Q: What does PBEsol give for the Mn-Pt-Ni compound Mn4Pt3Ni [P4/mmm]?
A: The elastic constant C13 is 167.2 GPa, the elastic constant C33 is 235.7 GPa, the elastic constant C44 is 115.3 GPa, the largest spin moment on one atom is 3.842 μB, the Poisson's ratio (Hill average) is 0.321 and the longitudinal speed of sound in a polycrystal is 4.608 km/s.

Q: What does PBEsol give for Al2S2Te [I41md]?
A: The elastic constant C13 is 14.98 GPa, the elastic constant C33 is 51.66 GPa, the elastic constant C44 is 21.77 GPa, the Poisson's ratio (Hill average) is 0.210, the longitudinal speed of sound in a polycrystal is 4.080 km/s and the transverse speed of sound in a polycrystal is 2.472 km/s.

Task: estimate the PBEsol result for Pd2AuIn [P4/mmm].
Answer: elastic constant C13 142.8 GPa, elastic constant C33 221.7 GPa, elastic constant C44 84.73 GPa, Poisson's ratio (Hill average) 0.336, longitudinal speed of sound in a polycrystal 4.316 km/s and transverse speed of sound in a polycrystal 2.147 km/s

Task: estimate the PBEsol result for SrCa2Bi2 [P-3m1].
Answer: elastic constant C13 22.98 GPa, elastic constant C33 30.87 GPa, elastic constant C44 23.29 GPa, Poisson's ratio (Hill average) 0.278, longitudinal speed of sound in a polycrystal 3.082 km/s and transverse speed of sound in a polycrystal 1.708 km/s

Task: estimate the PBEsol result for barium rhodium arsenide (BaRh2As) [R-3m].
Answer: elastic constant C13 39.32 GPa, elastic constant C33 103.2 GPa, elastic constant C44 8.65 GPa, Drude plasma energy (mean over directions) 3.742 eV, Drude plasma energy (in the basal plane) 4.269 eV and Drude plasma energy (along c) 2.357 eV

Q: What does PBEsol give for ordered HfPtGe0.5Sn0.5 [R3m]?
A: The elastic constant C13 is 103.8 GPa, the elastic constant C33 is 267.1 GPa, the elastic constant C44 is 61.10 GPa, the Poisson's ratio (Hill average) is 0.313, the longitudinal speed of sound in a polycrystal is 4.368 km/s and the transverse speed of sound in a polycrystal is 2.279 km/s.

Q: What does PBEsol give for francium rubidium silver telluride (FrRbAg2Te2) [P-3m1]?
A: The elastic constant C13 is 11.19 GPa, the elastic constant C33 is 30.24 GPa, the elastic constant C44 is 11.80 GPa, the Poisson's ratio (Hill average) is 0.264, the longitudinal speed of sound in a polycrystal is 2.775 km/s and the transverse speed of sound in a polycrystal is 1.570 km/s.

Task: estimate the PBEsol result for lead aluminum niobium oxide (Pb2AlNbO6) [P4/mmm].
Answer: elastic constant C13 118.6 GPa, elastic constant C33 291.7 GPa, elastic constant C44 105.8 GPa, Poisson's ratio (Hill average) 0.262, longitudinal speed of sound in a polycrystal 6.139 km/s and transverse speed of sound in a polycrystal 3.484 km/s

Q: What does PBEsol give for the Rh-Zn-In compound Rh2ZnIn [P4/mmm]?
A: The elastic constant C13 is 150.2 GPa, the elastic constant C33 is 272.4 GPa, the elastic constant C44 is 103.2 GPa, the Poisson's ratio (Hill average) is 0.309, the longitudinal speed of sound in a polycrystal is 5.214 km/s and the transverse speed of sound in a polycrystal is 2.741 km/s.

Q: What does PBEsol give for BaLiSH [P4/nmm]?
A: The elastic constant C13 is 0.50 GPa, the elastic constant C33 is 70.03 GPa, the elastic constant C44 is 6.62 GPa and the Poisson's ratio (Hill average) is 0.286.

Q: What does PBEsol give for HgSnSbBi [R3m]?
A: The elastic constant C13 is 31.32 GPa, the elastic constant C33 is 51.49 GPa, the elastic constant C44 is 10.06 GPa, the Poisson's ratio (Hill average) is 0.399, the longitudinal speed of sound in a polycrystal is 2.636 km/s and the transverse speed of sound in a polycrystal is 1.082 km/s.

Task: estimate the HSE06 result for the Zr-Ga-In compound ZrGaIn2 [I4/mmm].
Answer: elastic constant C13 42.54 GPa, elastic constant C33 173.1 GPa, elastic constant C44 67.41 GPa, Poisson's ratio (Hill average) 0.216, longitudinal speed of sound in a polycrystal 4.787 km/s and transverse speed of sound in a polycrystal 2.882 km/s

Task: estimate the PBEsol result for potassium lithium magnesium selenide (KLiMgSe2) [I-4m2].
Answer: elastic constant C13 10.80 GPa, elastic constant C33 40.68 GPa, elastic constant C44 3.90 GPa and Poisson's ratio (Hill average) 0.309

Task: estimate the HSE06 result for the Ba-La-Cu compound BaLa2Cu [P4mm].
Answer: elastic constant C13 14.76 GPa, elastic constant C33 33.96 GPa, elastic constant C44 11.93 GPa, Poisson's ratio (Hill average) 0.276, longitudinal speed of sound in a polycrystal 2.612 km/s and transverse speed of sound in a polycrystal 1.452 km/s

Q: What does vdW-DF3-opt1 give for Mg4CsPAs2 [P4/mmm]?
A: The elastic constant C13 is 12.68 GPa, the elastic constant C33 is 45.02 GPa, the elastic constant C44 is 15.40 GPa, the Poisson's ratio (Hill average) is 0.209, the longitudinal speed of sound in a polycrystal is 4.309 km/s and the transverse speed of sound in a polycrystal is 2.613 km/s.

Task: estimate the PBEsol result for rubidium aluminum oxide (RbAlO2) [I-42d].
Answer: elastic constant C13 56.70 GPa, elastic constant C33 87.02 GPa, elastic constant C44 25.91 GPa, Poisson's ratio (Hill average) 0.317, longitudinal speed of sound in a polycrystal 5.397 km/s and transverse speed of sound in a polycrystal 2.796 km/s